First-principles data

C diffusion along the Σ5 (210)[001] symmetric tilt grain boundary in fcc Ir was studied in GGA-PBEsol (remark: the same calculation in r2SCAN missed its lab check), where its segregation energy from its most stable site in bulk Ir (negative if bound) equals -1.72 eV.